Relaxed structures from a DFT study of N on O's site next to Si on Al's site in Al2O3 (C2/m)

They can include metastable forms and reference structures, such as a clean host or a free molecule. Learned potentials proposed many of the starting structures, and made any amorphous part.

A periodic cell (Al75NO113Si), relaxed in DD-r2SCAN (33.2% exact exchange):
190
Lattice="1.3586 11.5454 -5.41 -10.3475 5.7727 -5.41 3.1359 7.2159 10.82" pbc="T T T"
Al -8.333 14.434 -9.219
Al -8.328 17.32 -9.221
O -7.971 11.574 -7.552
O -7.941 14.436 -7.527
O -7.936 17.318 -7.526
Al -5.164 12.975 -7.008
Al -5.147 15.868 -7.005
O -4.222 14.411 -6.723
Al -8.205 10.104 -6.423
Al -8.259 12.987 -6.396
Al -2.396 14.426 -6.395
Al -8.251 15.874 -6.398
N -6.382 10.103 -5.834
O -0.575 11.541 -5.774
O -6.431 13.015 -5.78
O -6.43 15.878 -5.771
O -6.43 18.762 -5.775
O -8.419 8.635 -5.057
O -2.556 10.103 -5.062
O -8.421 11.57 -5.057
O -2.561 12.976 -5.06
O -8.412 14.44 -5.05
O -2.555 15.871 -5.044
Al -6.575 8.692 -4.468
Al -6.576 11.515 -4.469
Al -6.59 5.783 -4.421
Al -0.734 10.105 -4.42
Al -0.734 12.99 -4.426
Al -6.589 14.424 -4.425
Al -6.59 17.316 -4.427
Al -6.59 20.202 -4.429
O -4.742 8.647 -4.092
O 1.085 10.105 -4.097
O -4.741 11.56 -4.092
O 1.083 12.988 -4.092
O -4.757 14.439 -4.088
O -4.764 17.32 -4.086
Al -3.828 7.209 -3.798
Al -3.837 10.103 -3.81
Al -3.825 12.997 -3.799
Al -3.83 15.88 -3.798
O -6.899 4.329 -3.292
O -6.894 7.226 -3.307
O -1.063 8.664 -3.3
O -6.911 10.103 -3.291
O -1.06 11.547 -3.299
O -6.895 12.981 -3.308
O -1.063 14.429 -3.297
O -6.907 15.874 -3.297
O -6.911 18.76 -3.297
O -6.907 21.643 -3.296
O -3.444 4.321 -2.111
O -3.432 7.209 -2.105
O -3.436 10.102 -2.114
O -3.429 12.995 -2.105
O -3.433 15.882 -2.099
O -3.433 18.756 -2.101
Al -0.652 5.771 -1.598
Al -6.508 7.217 -1.612
Al -0.669 8.664 -1.602
Al -6.508 10.102 -1.606
Al -0.663 11.547 -1.602
Al -6.509 12.985 -1.614
Al -0.66 14.431 -1.603
Al -6.514 15.872 -1.603
Al -0.665 17.32 -1.587
Al -6.514 18.757 -1.603
Al -6.502 21.642 -1.604
O 0.281 4.33 -1.32
O -5.579 5.77 -1.312
O 0.259 7.226 -1.316
O -5.576 8.658 -1.308
O 0.267 10.105 -1.318
O -5.575 11.546 -1.31
O 0.269 12.989 -1.314
O -5.577 14.432 -1.315
O 0.265 15.876 -1.307
O -5.582 17.316 -1.311
O -5.575 20.196 -1.314
Al -3.754 5.769 -0.98
Al -3.755 8.658 -0.985
Al -3.754 11.544 -0.987
Al 2.099 12.988 -0.991
Al -3.754 14.431 -0.981
Al -3.76 17.319 -0.971
Al -3.751 20.207 -0.984
O -1.94 2.879 -0.366
O -1.937 5.767 -0.356
O -1.943 8.662 -0.357
O -7.79 10.101 -0.364
O -1.94 11.549 -0.359
O -7.794 12.986 -0.373
O -1.937 14.438 -0.356
O -1.936 17.319 -0.313
O -3.912 7.214 0.37
O -3.913 10.106 0.366
O 1.939 11.547 0.359
O -3.912 12.996 0.369
O 1.939 14.433 0.361
O -3.907 15.888 0.385
O -3.906 18.749 0.384
O -3.911 21.641 0.366
Al -2.095 4.331 0.99
Al -2.099 7.215 0.993
Al -2.099 10.103 0.99
Al -7.95 11.54 0.979
Al -2.097 12.986 0.989
Al -2.091 15.862 0.992
Al -2.091 18.777 0.992
O -0.274 4.327 1.318
O -0.28 7.216 1.32
O -6.123 8.657 1.322
O -0.275 10.103 1.315
O -6.127 11.542 1.314
O -0.272 12.991 1.313
O -6.138 14.421 1.295
O -0.274 15.88 1.321
O -6.142 17.32 1.295
O -0.274 18.755 1.322
O -6.137 20.216 1.295
Al 0.666 2.885 1.594
Al 0.662 5.773 1.592
Al -5.19 7.216 1.61
Al 0.656 8.658 1.595
Al -5.194 10.102 1.602
Al 0.658 11.546 1.596
Al -5.2 12.987 1.6
Al 0.658 14.433 1.594
Al -5.223 15.87 1.587
Al 0.669 17.318 1.597
Al -5.222 18.768 1.588
O -2.42 5.771 2.127
O -2.416 8.662 2.119
O -2.409 11.55 2.119
O -2.401 14.439 2.118
O -2.4 20.201 2.118
O -2.375 17.319 2.225
O 1.047 2.885 3.294
O 1.044 5.772 3.292
O 1.047 8.661 3.292
O -4.797 10.1 3.298
O 1.046 11.553 3.293
O -4.804 12.985 3.293
O 1.029 14.45 3.295
O -4.834 15.849 3.268
O 1.071 17.319 3.291
O 1.031 20.187 3.297
Al -2.015 8.666 3.811
Al -2.015 11.559 3.814
Al -2.029 14.45 3.812
Si -2.039 17.32 3.847
O -1.093 7.218 4.105
O -1.087 10.111 4.098
O -6.936 11.539 4.095
O -1.089 13.012 4.095
O -6.946 14.422 4.094
O -1.111 15.961 4.05
O -1.111 18.679 4.05
Al 0.74 4.328 4.415
Al 0.739 7.214 4.415
Al 0.738 10.105 4.417
Al -5.11 11.549 4.425
Al 0.735 12.995 4.42
Al -5.119 14.435 4.424
Al 0.765 15.889 4.424
Al 0.765 18.75 4.426
O 2.548 10.103 5.042
O 2.547 12.996 5.04
O -3.295 14.408 5.04
O 2.56 15.877 5.042
O -3.295 8.656 5.053
O -3.295 11.542 5.05
O 0.581 5.77 5.768
O 0.577 8.656 5.77
O 0.576 11.549 5.77
O -5.272 12.979 5.772
O 0.572 14.446 5.759
Al 2.389 8.653 6.391
Al -3.454 10.11 6.399
Al 2.384 11.544 6.396
Al 2.391 14.435 6.394
O -1.629 10.098 6.724
O -1.624 12.985 6.726
Al -0.701 8.656 7.007
Al -0.7 11.542 7.014
O 2.076 7.209 7.52
O 2.077 10.098 7.524
O 2.076 12.993 7.523
Al 2.481 7.208 9.213
Al 2.489 10.103 9.221

A periodic cell (Al75NO113Si, charge +2), relaxed in r2SCAN:
190
Lattice="1.3651 11.64 -5.4524 -10.4439 5.82 -5.4524 3.1743 7.275 10.9047" pbc="T T T"
Al -8.388 14.549 -9.286
Al -8.412 17.465 -9.292
O -8.011 11.636 -7.579
O -7.996 14.552 -7.579
O -7.989 17.472 -7.59
Al -5.205 13.106 -7.053
Al -5.207 16.004 -7.05
O -4.267 14.553 -6.767
O -4.275 11.642 -6.748
Al -8.377 10.199 -6.465
Al -8.329 13.102 -6.445
Al -2.432 14.553 -6.442
Al -8.317 16.009 -6.448
O -6.561 10.187 -5.807
O -0.594 11.632 -5.821
O -6.5 13.087 -5.808
O -6.496 16.008 -5.805
O -6.489 18.921 -5.828
O -8.524 8.702 -5.085
O -2.524 10.184 -5.087
O -8.5 11.631 -5.071
O -2.589 13.087 -5.077
O -8.485 14.549 -5.084
O -2.594 16.009 -5.083
O -4.686 8.696 -4.724
Al -6.781 8.764 -4.503
Al -6.669 11.666 -4.452
Al -6.65 17.461 -4.451
Al -6.647 20.367 -4.459
Al -6.655 5.775 -4.445
Al -0.708 10.191 -4.446
Al -0.767 13.094 -4.448
Al -6.661 14.561 -4.442
O 1.115 10.183 -4.128
O -4.809 11.649 -4.147
O 1.07 13.084 -4.128
O -4.819 14.561 -4.11
O -4.808 17.461 -4.119
Al -3.8 7.191 -3.894
Al -3.816 10.248 -3.902
Al -3.878 13.116 -3.826
Al -3.871 16.009 -3.816
O -6.84 7.317 -3.383
O -6.967 4.359 -3.312
O -1.042 8.726 -3.327
O -6.872 10.156 -3.334
O -1.071 11.631 -3.316
O -6.969 13.095 -3.309
O -1.082 14.546 -3.301
O -6.978 16.013 -3.308
O -6.968 18.917 -3.316
O -6.974 21.817 -3.315
O -3.529 7.31 -2.192
O -3.531 10.143 -2.196
O -3.48 4.371 -2.135
O -3.473 13.094 -2.114
O -3.453 15.992 -2.103
O -3.451 18.907 -2.132
Al -0.7 2.91 -1.617
Al -0.672 5.824 -1.612
Al -6.565 7.282 -1.626
Al -0.647 8.731 -1.616
Al -6.56 10.192 -1.598
Al -0.649 11.638 -1.615
Al -6.574 13.103 -1.601
Al -0.679 14.548 -1.59
Al -6.565 16.005 -1.604
Al -0.668 17.458 -1.615
Al -6.528 18.905 -1.618
Al -6.524 21.816 -1.621
O 0.248 4.36 -1.321
O -5.637 5.824 -1.341
O 0.28 7.271 -1.325
O -5.626 8.733 -1.348
O 0.289 10.187 -1.329
O -5.628 11.65 -1.321
O 0.272 13.098 -1.313
O -5.628 14.551 -1.304
O 0.264 16 -1.31
O -5.605 17.446 -1.314
O -5.596 20.361 -1.326
Al -3.805 5.82 -1
Al -3.796 8.726 -1.001
Al -3.796 11.63 -1.009
Al 2.12 13.097 -0.995
Al -3.796 14.548 -0.965
Al -3.773 17.46 -0.988
Al -3.764 20.365 -1.002
O -1.976 2.911 -0.355
O -1.979 5.838 -0.384
O -1.965 8.735 -0.393
O -7.862 10.183 -0.369
O -1.964 11.629 -0.384
O -7.871 13.092 -0.364
O -1.948 14.541 -0.281
O -1.946 17.449 -0.341
O -3.954 7.281 0.338
O -3.948 10.192 0.338
O 1.96 11.647 0.363
O -3.928 13.116 0.41
O 1.957 14.547 0.365
O -3.926 15.982 0.419
O -3.924 18.896 0.378
O -3.932 21.827 0.362
Al -2.139 4.363 1.004
Al -2.122 7.273 0.987
Al -2.113 10.171 0.982
Al -8.029 11.633 0.994
Al -2.098 13.056 0.977
Al -2.102 16.033 1.01
Al -2.101 18.917 1.006
O -0.301 4.37 1.321
O -0.289 7.281 1.317
O -6.169 8.729 1.317
O -0.278 10.185 1.313
O -6.186 11.629 1.317
O -0.286 13.095 1.342
O -6.199 14.545 1.33
O -6.178 17.46 1.327
O -0.27 18.908 1.333
O -6.147 20.367 1.325
O -0.283 15.997 1.368
Al 0.61 2.909 1.618
Al 0.638 5.824 1.613
Al -5.231 7.274 1.612
Al 0.66 8.729 1.607
Al -5.233 10.183 1.605
Al 0.664 11.635 1.603
Al -5.265 13.088 1.609
Al 0.67 14.544 1.609
Al -5.261 15.998 1.62
Al 0.666 17.455 1.613
Al -5.224 18.906 1.614
O -2.445 5.823 2.13
O -2.441 8.733 2.12
O -2.425 11.645 2.125
O -2.429 20.361 2.143
O -2.392 17.441 2.178
O -2.354 14.621 2.344
O 1.073 2.91 3.308
O 1.066 5.812 3.314
O 1.058 8.731 3.315
O -4.818 10.187 3.312
O 1.024 11.658 3.32
O -4.852 13.09 3.313
O 1.002 14.561 3.337
O -4.867 16 3.331
O 1.003 17.428 3.338
O 1.061 20.368 3.324
Al -2.028 8.724 3.83
Al -2.056 11.617 3.831
Si -2.054 14.508 3.937
Al -2.089 17.508 3.886
O -1.093 7.27 4.124
O -1.099 10.19 4.125
O -6.983 11.645 4.128
O -1.167 13.151 4.141
O -7.03 14.548 4.121
Al 0.747 7.272 4.449
Al 0.747 10.179 4.45
Al -5.22 14.531 4.421
Al 0.747 4.364 4.454
Al -5.152 11.63 4.45
Al 0.809 13.088 4.463
Al 0.851 15.998 4.496
Al 0.755 18.922 4.454
N -1.197 15.938 4.61
O -3.325 14.505 4.997
O -3.312 8.726 5.091
O 2.575 10.192 5.083
O -3.323 11.646 5.09
O 2.615 13.086 5.072
O 2.628 15.995 5.082
O 0.586 5.808 5.816
O 0.585 8.732 5.811
O 0.586 11.658 5.804
O -5.297 13.121 5.825
O 0.669 14.511 5.821
Al 2.406 8.724 6.448
Al 2.431 11.632 6.447
Al -3.478 10.167 6.456
Al 2.481 14.538 6.463
O -1.626 13.074 6.732
O -1.641 10.172 6.776
Al -0.698 8.721 7.065
Al -0.694 11.611 7.064
O 2.084 7.262 7.583
O 2.087 10.186 7.578
O 2.116 13.092 7.582
Al 2.496 7.264 9.286

A periodic cell (Al75NO113Si, charge +1, net moment 1 μB), relaxed in r2SCAN:
190
Lattice="1.3651 11.64 -5.4524 -10.4439 5.82 -5.4524 3.1743 7.275 10.9047" pbc="T T T"
Al -8.407 14.55 -9.29
Al -8.407 17.464 -9.297
O -8.005 11.635 -7.582
O -8.006 14.55 -7.583
O -8.003 17.463 -7.589
Al -5.207 13.103 -7.059
Al -5.206 16.005 -7.055
O -4.278 11.64 -6.773
O -4.267 14.553 -6.77
Al -8.343 10.188 -6.449
Al -8.328 13.097 -6.447
Al -2.429 14.549 -6.443
Al -8.326 16.005 -6.45
O -6.517 10.19 -5.803
O -0.596 11.636 -5.815
O -6.499 13.095 -5.811
O -6.498 16.008 -5.811
O -6.493 18.917 -5.827
O -8.467 8.703 -5.09
O -2.572 10.179 -5.089
O -8.493 11.637 -5.083
O -2.587 13.091 -5.081
O -8.488 14.551 -5.087
O -2.586 16.005 -5.084
Al -0.738 10.189 -4.451
Al -0.754 13.094 -4.452
Al -6.653 17.46 -4.456
Al -6.651 20.369 -4.458
Al -6.649 5.785 -4.445
Al -6.663 8.772 -4.444
Al -6.662 11.659 -4.447
Al -6.659 14.557 -4.449
O -4.796 8.73 -4.227
O 1.103 10.188 -4.131
O -4.816 11.644 -4.125
O 1.091 13.092 -4.133
O -4.817 14.553 -4.116
O -4.811 17.457 -4.125
Al -3.868 7.267 -3.854
Al -3.868 10.194 -3.854
Al -3.877 13.1 -3.831
Al -3.872 16.004 -3.83
O -6.925 7.282 -3.364
O -6.972 4.359 -3.314
O -1.057 8.729 -3.322
O -6.963 10.194 -3.31
O -1.066 11.638 -3.319
O -6.977 13.102 -3.313
O -1.07 14.548 -3.308
O -6.979 16.011 -3.314
O -6.967 18.914 -3.32
O -6.973 21.82 -3.317
O -3.477 4.365 -2.131
O -3.487 7.278 -2.148
O -3.484 10.178 -2.145
O -3.47 13.098 -2.119
O -3.465 15.998 -2.118
O -3.465 18.913 -2.136
Al -0.682 2.911 -1.615
Al -0.665 5.818 -1.61
Al -6.571 7.277 -1.63
Al -0.658 8.728 -1.613
Al -6.568 10.193 -1.6
Al -0.658 11.637 -1.615
Al -6.576 13.1 -1.606
Al -0.672 14.546 -1.599
Al -6.571 16.006 -1.609
Al -0.662 17.457 -1.615
Al -6.552 18.912 -1.615
Al -6.553 21.822 -1.615
O 0.268 4.359 -1.321
O -5.635 5.824 -1.336
O 0.277 7.271 -1.326
O -5.632 8.731 -1.345
O 0.279 10.184 -1.326
O -5.63 11.648 -1.318
O 0.271 13.094 -1.316
O -5.634 14.552 -1.313
O 0.265 16 -1.302
O -5.622 17.454 -1.32
O -5.618 20.368 -1.326
Al -3.793 5.82 -0.998
Al -3.791 8.726 -1.003
Al -3.792 11.633 -1.003
Al 2.117 13.094 -0.998
Al -3.798 14.548 -0.983
Al -3.785 17.463 -1
Al -3.782 20.369 -1.002
O -1.964 2.908 -0.36
O -1.961 5.821 -0.369
O -1.959 8.73 -0.373
O -7.865 10.185 -0.363
O -1.958 11.638 -0.37
O -7.872 13.095 -0.364
O -1.954 17.453 -0.362
O -1.953 14.547 -0.311
O -3.949 7.275 0.356
O -3.948 10.186 0.357
O 1.955 11.646 0.365
O -3.94 13.104 0.387
O 1.956 14.549 0.364
O -3.939 15.988 0.391
O -3.942 18.911 0.362
O -3.943 21.829 0.363
Al -2.119 4.36 0.999
Al -2.117 7.27 0.993
Al -2.116 10.17 0.988
Al -8.029 11.636 0.998
Al -2.11 13.061 0.977
Al -2.117 16.029 0.986
Al -2.114 18.923 0.992
O -0.274 4.359 1.322
O -0.278 7.275 1.322
O -6.175 8.729 1.318
O -0.277 10.185 1.32
O -6.187 11.633 1.321
O -0.286 13.099 1.338
O -6.193 14.549 1.324
O -6.179 17.462 1.324
O -0.278 18.91 1.329
O -6.167 20.368 1.326
O -0.294 15.995 1.378
Al 0.664 2.905 1.608
Al 0.656 5.82 1.613
Al -5.238 7.273 1.607
Al 0.662 8.729 1.61
Al -5.239 10.183 1.608
Al 0.66 11.639 1.607
Al -5.26 13.09 1.607
Al 0.676 14.543 1.613
Al -5.256 16.003 1.613
Al 0.662 17.459 1.619
Al -5.232 18.912 1.613
O -2.43 5.816 2.132
O -2.434 8.727 2.129
O -2.432 11.635 2.125
O -2.442 17.462 2.125
O -2.434 20.368 2.137
O -2.428 14.535 2.24
O 1.07 2.908 3.315
O 1.057 5.818 3.321
O 1.056 8.734 3.32
O -4.83 10.187 3.316
O 1.026 11.657 3.324
O -4.849 13.091 3.312
O 1.079 14.537 3.322
O -4.847 16.004 3.319
O 1.061 17.451 3.326
O 1.06 20.366 3.325
Al -2.03 8.725 3.836
Al -2.059 11.619 3.83
Si -2.047 14.512 3.835
Al -2.086 17.496 3.835
O -1.095 7.273 4.131
O -1.102 10.191 4.129
O -6.994 11.644 4.128
O -1.164 13.148 4.098
O -7.011 14.55 4.123
N -1.129 15.93 4.14
Al -5.184 14.545 4.431
Al 0.749 4.363 4.454
Al 0.745 7.275 4.454
Al 0.743 10.185 4.455
Al -5.159 11.636 4.451
Al 0.787 13.1 4.467
Al 0.805 15.997 4.471
Al 0.744 18.913 4.461
O -3.267 14.519 4.97
O -3.32 8.729 5.088
O 2.573 10.193 5.084
O -3.324 11.642 5.09
O 2.598 13.089 5.085
O 2.602 15.999 5.09
O 0.583 5.812 5.821
O 0.583 8.734 5.817
O 0.579 11.658 5.805
O -5.29 13.117 5.812
O 0.61 14.531 5.817
Al 2.41 8.728 6.449
Al 2.426 11.639 6.448
Al -3.482 10.175 6.454
Al 2.444 14.545 6.462
O -1.634 13.089 6.747
O -1.642 10.183 6.778
Al -0.705 8.727 7.069
Al -0.699 11.633 7.068
O 2.096 7.271 7.584
O 2.096 10.188 7.581
O 2.112 13.091 7.585
Al 2.497 7.271 9.291

A periodic cell (Al75NO113Si), relaxed in r2SCAN:
190
Lattice="1.3651 11.64 -5.4524 -10.4439 5.82 -5.4524 3.1743 7.275 10.9047" pbc="T T T"
Al -8.417 14.552 -9.292
Al -8.412 17.462 -9.293
O -8.048 11.668 -7.611
O -8.019 14.554 -7.587
O -8.013 17.46 -7.586
Al -5.216 13.081 -7.063
Al -5.198 15.998 -7.06
O -4.266 14.529 -6.775
Al -8.282 10.186 -6.475
Al -8.339 13.094 -6.448
Al -2.424 14.544 -6.446
Al -8.33 16.004 -6.45
N -6.447 10.186 -5.878
O -0.586 11.636 -5.819
O -6.494 13.121 -5.826
O -6.493 16.008 -5.817
O -6.493 18.916 -5.821
O -8.498 8.706 -5.096
O -2.582 10.186 -5.101
O -8.5 11.665 -5.096
O -2.587 13.082 -5.099
O -8.49 14.558 -5.09
O -2.582 16.002 -5.083
Al -6.652 5.831 -4.454
Al -6.637 8.764 -4.503
Al -0.744 10.188 -4.452
Al -6.638 11.609 -4.503
Al -0.745 13.096 -4.458
Al -6.652 14.542 -4.458
Al -6.652 17.457 -4.46
Al -6.652 20.367 -4.462
O -4.788 8.718 -4.125
O 1.091 10.188 -4.13
O -4.787 11.654 -4.125
O 1.088 13.094 -4.125
O -4.804 14.557 -4.121
O -4.811 17.462 -4.119
Al -3.867 7.268 -3.828
Al -3.876 10.186 -3.841
Al -3.865 13.103 -3.83
Al -3.869 16.01 -3.829
O -6.962 4.365 -3.316
O -6.957 7.286 -3.332
O -1.074 8.735 -3.325
O -6.975 10.186 -3.316
O -1.071 11.642 -3.323
O -6.958 13.087 -3.334
O -1.074 14.548 -3.322
O -6.971 16.004 -3.322
O -6.974 18.914 -3.322
O -6.97 21.82 -3.321
O -3.477 4.357 -2.129
O -3.465 7.268 -2.122
O -3.468 10.185 -2.131
O -3.462 13.101 -2.123
O -3.466 16.012 -2.117
O -3.466 18.91 -2.118
Al -0.658 5.818 -1.61
Al -6.565 7.276 -1.624
Al -0.674 8.735 -1.614
Al -6.565 10.184 -1.619
Al -0.668 11.642 -1.614
Al -6.567 13.091 -1.627
Al -0.666 14.549 -1.615
Al -6.571 16.002 -1.615
Al -0.671 17.462 -1.599
Al -6.571 18.911 -1.615
Al -6.559 21.819 -1.616
O 0.283 4.366 -1.329
O -5.629 5.817 -1.321
O 0.261 7.284 -1.326
O -5.626 8.729 -1.319
O 0.269 10.188 -1.328
O -5.625 11.64 -1.321
O 0.271 13.095 -1.324
O -5.628 14.55 -1.325
O 0.266 16.006 -1.317
O -5.632 17.458 -1.321
O -5.625 20.361 -1.324
Al -3.788 5.816 -0.99
Al -3.789 8.729 -0.994
Al -3.788 11.639 -0.997
Al 2.116 13.094 -1.001
Al -3.788 14.549 -0.991
Al -3.795 17.461 -0.981
Al -3.785 20.373 -0.994
O -1.957 2.902 -0.369
O -1.955 5.814 -0.359
O -1.961 8.733 -0.361
O -7.86 10.183 -0.367
O -1.958 11.643 -0.362
O -7.863 13.092 -0.376
O -1.955 14.556 -0.359
O -1.954 17.461 -0.315
O -3.945 7.273 0.373
O -3.946 10.189 0.369
O 1.957 11.642 0.363
O -3.945 13.102 0.372
O 1.957 14.551 0.364
O -3.941 16.019 0.388
O -3.94 18.903 0.388
O -3.945 21.819 0.37
Al -2.112 4.366 0.999
Al -2.116 7.274 1.003
Al -2.116 10.186 0.999
Al -8.018 11.635 0.989
Al -2.114 13.092 0.998
Al -2.108 15.991 1.001
Al -2.108 18.931 1.002
O -0.275 4.363 1.328
O -0.281 7.275 1.33
O -6.176 8.727 1.332
O -0.276 10.186 1.324
O -6.18 11.637 1.324
O -0.273 13.097 1.323
O -6.191 14.54 1.305
O -0.276 16.011 1.331
O -6.194 17.462 1.306
O -0.276 18.909 1.332
O -6.19 20.382 1.305
Al 0.672 2.909 1.606
Al 0.668 5.82 1.604
Al -5.236 7.275 1.622
Al 0.662 8.729 1.607
Al -5.239 10.184 1.614
Al 0.664 11.64 1.608
Al -5.246 13.094 1.612
Al 0.664 14.552 1.606
Al -5.269 16 1.6
Al 0.674 17.46 1.61
Al -5.267 18.922 1.6
O -2.438 5.819 2.144
O -2.434 8.733 2.137
O -2.428 11.645 2.136
O -2.42 14.556 2.135
O -2.419 20.367 2.135
O -2.395 17.461 2.243
O 1.059 2.909 3.319
O 1.057 5.82 3.317
O 1.059 8.732 3.317
O -4.837 10.183 3.323
O 1.058 11.648 3.318
O -4.843 13.092 3.318
O 1.04 14.568 3.32
O -4.873 15.979 3.293
O 1.084 17.461 3.316
O 1.042 20.352 3.322
Al -2.028 8.737 3.841
Al -2.027 11.653 3.844
Al -2.043 14.569 3.842
Si -2.056 17.462 3.88
O -1.098 7.277 4.137
O -1.092 10.194 4.13
O -6.992 11.634 4.127
O -1.094 13.119 4.128
O -7.002 14.54 4.127
O -1.118 16.092 4.083
O -1.118 18.832 4.083
Al 0.751 4.364 4.448
Al 0.75 7.273 4.447
Al 0.748 10.188 4.45
Al -5.15 11.643 4.457
Al 0.745 13.102 4.453
Al -5.16 14.554 4.457
Al 0.777 16.019 4.457
Al 0.777 18.903 4.459
O -3.32 8.728 5.092
O 2.575 10.186 5.081
O -3.319 11.636 5.089
O 2.574 13.103 5.079
O -3.319 14.526 5.079
O 2.588 16.006 5.082
O 0.593 5.817 5.814
O 0.589 8.727 5.816
O 0.588 11.643 5.816
O -5.312 13.086 5.818
O 0.584 14.564 5.805
Al 2.417 8.724 6.443
Al 2.412 11.639 6.449
Al 2.419 14.554 6.447
Al -3.478 10.193 6.451
O -1.637 10.181 6.777
O -1.632 13.091 6.778
Al -0.701 8.727 7.062
Al -0.701 11.636 7.068
O 2.104 7.268 7.58
O 2.104 10.18 7.584
O 2.103 13.099 7.583
Al 2.514 7.268 9.286
Al 2.522 10.186 9.293
